Simulation summary

Crystal, System, Functional, Remark, Isotropic ⁶⁷Zn hyperfine coupling a [MHz], Axial ⁶⁷Zn hyperfine coupling b (A∥ = a + 2b) [MHz]
zinc(II) oxide (ZnO), "Re_Zn center, charge +2, spin 3/2, about Cs symmetry, nucleus: Zn with 4 O at 1.90 to 2.15 Å, 3.02 Å from the atom with the most spin", r²SCAN on HSE06 geometries, the isotropic part lacks core polarization, 8.31, 0.16